Calculated properties

We ran PBEsol ΔSCF on HSE06 geometries on a Hf atom (bonded to 6 O at 1.97 to 2.17 Å; 4.0 Å from the defect's centre; 3.3 Å into the amorphous Hf0.5Zr0.5O2 from the interface) at interstitial H (charge -1; 3.0 Å into the amorphous Hf0.5Zr0.5O2 from the interface) in a stack of amorphous Hf0.5Zr0.5O2 on amorphous SiO2 (remark: atoms' shifts narrowly missed their lab check; one small model of the interface; the frozen core made Hf's shifts 21% too large in test molecules) and found that its core-level Hf 4f binding-energy shift (relative to the same atom without the defect) is -0.09 eV, its initial-state part of the Hf 4f shift (relative to the same atom without the defect) is -0.10 eV and its final-state (screening) part of the Hf 4f shift (relative to the same atom without the defect) is 0.01 eV.
When a pair made of C replacing O and Sr replacing Hf in monoclinic hafnia (space group P21/c) (charge -2, on the O site with 3 Hf at 2.04 to 2.14 Å, atom: Hf with 6 O at 1.97 to 2.49 Å and 1 C at 2.11 Å, 2.1 Å from the defect) is calculated with HSE06 ΔSCF on r²SCAN geometries (remark: such values missed their lab check, which had only other elements; the frozen core may make Hf's shifts 10 to 20% too large), the core-level Hf 4f binding-energy shift (relative to the perfect crystal) is -1.41 eV.